Computed values

Crystal & Space group & Case & Method & Remark & Result \\
\hline
TiNi$_3$Al$_6$ & Amm2 & - & r²SCAN & - & cell volume per atom 13.5 Å³/atom \\
Sc$_4$Zr(110) surface & I4/m & film thickness 10.1 Å & r²SCAN & - & surface energy σ 1.35 J/m^2 \\
Y$_2$CuGeBi & P6$_3$/mmc & La$_\text{Y}$, 1 out of 12 & r2SCAN+SOC & - & density of states within about 0.4 eV of the Fermi energy 0.248 states/eV per atom \\
MnFe3PtNi3 & P4mm & (110) surface, 7.3 Å film & HSE06 & - & work function Φ 4.41 eV \\
La$_3$Pt$_3$Ge & P$\bar{1}$ & - & MACE-MPA-0 (machine-learned potential) & - & incompressibility 78 GPa \\
Fe5GaAl4 & P4/mmm & (110) surface, 8.1 Å film & HISS & - & magnetic moment 1.27 μ_B/atom \\
Al$_7$As$_5$Sb$_2$ & I$\bar{4}$m2 & Vac$_\text{Sb}^{0}$, vs. pure elements, 28 atoms/cell & PBEsol & - & energy of formation 3.10 eV \\
Fe$_3$CoNi(110) surface & P4mm & film thickness 5.2 Å & vdW-DF-C09 & - & work function Φ 4.50 eV \\
Mg$_3$La$_4$ & P2/m & Vac$_\text{La}^{0}$ (15-fold site), Mg-rich environment, 28 atoms per supercell & PET-OMAD-S (machine-learned potential) & - & energy of formation 0.94 eV \\
PdNi$_2$Al$_3$(110) surface & P4/mmm & film thickness 10.3 Å & HSE03 & - & work function Φ 4.86 eV \\
SrLaCu$_2$Sb$_2$(11$\bar{2}$0) surface & P$\bar{3}$m1 & film thickness 6.6 Å & HSE06 & - & work function Φ 3.21 eV \\
SnZrO$_3$ & R$\bar{3}$ & 2D sheet, 2-layer-thick film & r²SCAN & doubtful & conduction-band effective mass 3.37 m_e \\
Zr$_2$Fe$_3$Si & P6$_3$/mmc & - & PBEsol & - & magnetic moment 0.64 μ_B/atom \\
Ir$_2$YO$_6$ & P$\bar{3}$1m & - & PBEsol & - & magnetic moment 0.32 μ_B/atom \\
W$_2$Mo$_2$STe$_7$ & P3m1 & Vac$_\text{Te}^{0}$ (site 3 of 7), vs. pure elements, 36 atoms/cell & PET-OMat-S (machine-learned potential) & doubtful: it includes the strain energy of another functional's geometry & energy of formation 2.59 eV \\
MgScZn$_3$ & Cmcm & - & r²SCAN & - & formation energy from the elements -0.29 eV/atom \\